First-principles data

BaPbSe2 [C2/c] was studied in r2SCAN meta-GGA, where its net moment equals 0.00 μB per atom.
Within DFT (PBEsol), CoNiSi2 [P21] is found to have a net moment of 0.00 μB per atom.
Measurements on Ni (Fm-3m) find a saturation moment per atom of 0.616 μB (extrapolated to 0 K). Within r2SCAN meta-GGA, cubic Ni (nickel) [#225] is found to have a net moment of 0.74 μB per atom.
triclinic Au4BrF47P8Sb4 [#1] was studied in HSE06+D3, where its net moment equals 0.00 μB per atom.
Ti6Rh3Pd4GeAs6 [R3] was studied in r2SCAN meta-GGA, where its net moment equals 0.00 μB per atom.
orthorhombic Mn2S6Ta3 [#20] was studied in r2SCAN+rVV10 (remark: the magnetic order is undecided), where its net moment equals 0.00 μB per atom.
Within r2SCAN meta-GGA, orthorhombic Pd6SbSi [#26] is found to have a net moment of 0.00 μB per atom.
Within r2SCAN meta-GGA, Zn5InGaO8 [P21/m] is found to have a net moment of 0.00 μB per atom.
Within r2SCAN+rVV10, orthorhombic AlNaS5Zn3 [#19] is found to have a net moment of 0.00 μB per atom.
monoclinic Co6Cu4Mn2O16Pb [#12] was studied in r2SCAN+U, where its net moment equals 0.00 μB per atom.
orthorhombic CaO4Rb2Si [#29] was studied in r2SCAN meta-GGA, where its net moment equals 0.00 μB per atom.
Ir2Pd [P-3m1] was studied in DFT-LDA, where its net moment equals 0.00 μB per atom.
tetragonal Be2ISb [#122] was studied in r2SCAN meta-GGA, where its net moment equals 0.00 μB per atom.
rhombohedral Hf5N12Ta3 [#148] was studied in r2SCAN meta-GGA, where its net moment equals 0.00 μB per atom.
orthorhombic As2Ga4O9 [#26] was studied in r2SCAN meta-GGA, where its net moment equals 0.00 μB per atom.
tetragonal ZnCN2 (zinc cyanamide) [#91] was studied in r2SCAN meta-GGA, where its net moment equals 0.00 μB per atom.
Within r2SCAN meta-GGA, CaW4Ru45Os6 [P3m1] is found to have a net moment of 0.00 μB per atom.
Within r2SCAN meta-GGA, orthorhombic CuKS4Y2 [#63] is found to have a net moment of 0.00 μB per atom.
Within r2SCAN meta-GGA, hexagonal B6N4O3 [#176] is found to have a net moment of 0.00 μB per atom.
Within r2SCAN meta-GGA, Ag4CrSn3Te8 [R-3m] is found to have a net moment of 0.20 μB per atom.
Within r2SCAN meta-GGA, CaCu2SnSe4 [I-4] is found to have a net moment of 0.00 μB per atom.
monoclinic B2O5Th [#14] was studied in PBE0, where its net moment equals 0.00 μB per atom.
Within r2SCAN meta-GGA, NdBi11SbOSe7 [Cm] (remark: 4f moments left out) is found to have a net moment of 0.00 μB per atom.
orthorhombic Ba4OZn [#63] was studied in r2SCAN meta-GGA, where its net moment equals 0.00 μB per atom.
rhombohedral Ge2La3 [#148] was studied in r2SCAN meta-GGA (remark: the magnetic order is undecided), where its net moment equals 0.17 μB per atom.
Cd2Au2O7 [Fd-3m] was studied in r2SCAN meta-GGA, where its net moment equals 0.00 μB per atom.
monoclinic In13K15MgO32Sc2Sn [#8] was studied in r2SCAN meta-GGA, where its net moment equals 0.00 μB per atom.
triclinic Ca7Mn8O48Si17 [#1] was studied in r2SCAN+U, where its net moment equals 0.00 μB per atom.
cubic BiLiNi [#216] was studied in r2SCAN+rVV10, where its net moment equals 0.00 μB per atom.
rhombohedral ordered Ba0.5Sr0.5Te0.5S0.5 [#160] was studied in HSE06+D3, where its net moment equals 0.00 μB per atom.
Within r2SCAN meta-GGA, Mn8Co13Sb8 [I-4m2] is found to have a net moment of 1.38 μB per atom.
In the lab, ZnO (P63mc) shows a saturation moment per atom of 0.0045 μB (298 K, defect-induced magnetism, 480 nm thick film, maximum versus thickness; bulk is diamagnetic, SQUID magnetometry). Within r2SCAN meta-GGA, h-BN-type zinc oxide is found to have a net moment of 0.00 μB per atom.